MgCd3SeTe3 [R3m], +2.4% [11-20]/[0001] shear strain | DFT-PBEsol | strain-induced change in total energy 0.700 meV per atom | τ_shear 0.290 GPa
Sr2TaNO3 [Cmcm], -1.2% biaxial strain in the (010) plane | DFT-PBEsol | strain-induced change in total energy 3.488 meV per atom | ⟨σ_∥⟩ (tension positive) -3.242 GPa
Rb2KTeH [P4/mmm], under uniaxial strain of +3% in the [100] direction | WC | strain-induced change in total energy 2.640 meV per atom | uniaxial stress σ (positive in tension) 0.892 GPa
stannite Cu2HgGeS4, (110) plane strained biaxially by -0.5% | DFT-r2SCAN | strain-induced change in total energy 0.419 meV per atom | ⟨σ_∥⟩ (tension positive) -0.680 GPa
InGa2N3 [I-4m2], +1.5% uniaxial strain along [001] | MACE-MPA-0 (machine-learned potential) | strain-induced change in total energy 1.147 meV per atom | uniaxial stress σ (positive in tension) 1.935 GPa
In2BNP2 [Cm], -1.5% uniaxial strain along [001] | MACE-MPA-0 (machine-learned potential) | strain-induced change in total energy 0.560 meV per atom | uniaxial stress σ (positive in tension) -0.671 GPa
BeZnSeTe [Pmm2], under uniaxial strain of +2.4% in the [001] direction | DFT-r2SCAN | strain-induced change in total energy 2.709 meV per atom | uniaxial stress σ (positive in tension) 1.655 GPa
SiO2 [Ibam], -3.6% uniaxial strain along [100] | Tersoff (force field) | strain-induced change in total energy 3.827 meV per atom | uniaxial stress σ (positive in tension) -2.293 GPa
Si7C [P-4m2], (110) plane strained biaxially by -2.4% | DFT-HSE06 | strain-induced change in total energy 14.22 meV per atom | ⟨σ_∥⟩ (tension positive) -5.593 GPa
rhombohedral BiAlO3, +6.75% [1-100]/[11-20] shear strain | DFT-r2SCAN | strain-induced change in total energy 15.80 meV per atom | τ_shear 6.703 GPa
arsenopyrite-type FeAsTe, uniaxial ε_[010] = -3%, ε_⊥ = 0 | DFT-PBEsol | strain-induced change in total energy 16.64 meV per atom | uniaxial stress σ (positive in tension) -10.60 GPa
ceria (CeO2) [Fm-3m], +4.5% [001]/[110] shear strain | DFT-PBEsol | strain-induced change in total energy 4.997 meV per atom | τ_shear 2.713 GPa